{"compound": "monoclinic Ta4Pt3S16", "space_group": "C2/m, #12", "method": "HSE06", "calculated bandgap [eV]": 0.00}